DFT results

compound, symmetry, system, method, result
Na2AgCl3, Immm, -, HSE06, computed Eg 3.97 eV
MnRh2Ga, Fm-3m, "cobalt-on-manganese substitution, 1 out of 8", optPBE-vdW, density of electronic states g(E) within roughly 0.4 eV on either side of the Fermi level 0.681 states/eV per atom; DOS spin polarization near EF 48.04 %; total spin moment per cell 32 Bohr magnetons; largest single-site spin moment (m_max) 3.468 Bohr magnetons
WP2, Cmc21, -, LDA, density of electronic states g(E) within roughly 0.4 eV on either side of the Fermi level 0.191 states/eV per atom
CuAl2-type Ta2Ni, -, -, r²SCAN, density of electronic states g(E) within roughly 0.4 eV on either side of the Fermi level 0.841 states/eV per atom
LaRhGe, C2/m, -, PBEsol+DMFT, highest long-lived on-site d-electron moment in the paramagnetic (PM) phase 0.000 Bohr magnetons; maximum short-time (τ = 0) d-shell moment 1.188 Bohr magnetons; quasiparticle mass enhancement factor m*/mb 1.031
Pt6AgIn, P4/mmm, "nickel-on-silver substitution, 1 out of 4", r²SCAN, energy of substitution -0.14 eV
MgZnSiO4, Pmc21, "neutral silicon vacancy, simulation box of 28 atoms", r2SCAN+D3(BJ), computed largest energy gap near the Fermi level 3.032 eV; computed energy of the lowest unoccupied state relative to the highest occupied state 0.000 eV
Ag2TeI6, P-31m, -, rVV10, G_VRH 5.88 GPa; E_Hill 15.98 GPa; C11 34.55 GPa; C12 15.22 GPa; C13 12.21 GPa